First-principles data

Sr3Cu2Ge3 [Cmcm]
functional: r²SCAN
D_calc: 5.13 g/cm³
signed distance to the hull of all other phases (positive above): 38 meV atom⁻¹
cohesion energy: 3.60 eV atom⁻¹
density of states at the Fermi level: 0.55 per eV per atom

Ba₅Sb₄Te₃ [P-3m1]
functional: GGA-PBEsol
D_calc: 5.58 g/cm³
signed distance to the hull of all other phases (positive above): 46 meV atom⁻¹
density of states at the Fermi level: 0.12 per eV per atom

monoclinic lanthanum orthotantalate
functional: r²SCAN
D_calc: 7.78 g/cm³
signed distance to the hull of all other phases (positive above): -56 meV atom⁻¹
cohesion energy: 7.37 eV atom⁻¹

Ba₁₂Lu₂₃AuO₄₈ [Pm], spin-restricted
functional: r²SCAN
D_calc: 8.74 g/cm³
cohesion energy: 6.56 eV atom⁻¹

AcAl₂N₃ [Cmc2₁]
functional: r²SCAN
D_calc: 6.57 g/cm³
signed distance to the hull of all other phases (positive above): 36 meV atom⁻¹
cohesion energy: 5.69 eV atom⁻¹

Cu3Au-type MgPt₃
functional: r²SCAN
D_calc: 16.70 g/cm³
signed distance to the hull of all other phases (positive above): -45 meV atom⁻¹
cohesion energy: 5.31 eV atom⁻¹
density of states at the Fermi level: 0.94 per eV per atom

Ba₂LuScH₂O₄ [P3₁21]
functional: r²SCAN
D_calc: 6.24 g/cm³
signed distance to the hull of all other phases (positive above): 41 meV atom⁻¹
cohesion energy: 5.54 eV atom⁻¹

Sc₁₅N₁₇ [P4/nmm]
functional: r²SCAN+rVV10
D_calc: 4.05 g/cm³
signed distance to the hull of all other phases (positive above): 22 meV atom⁻¹
cohesion energy: 6.62 eV atom⁻¹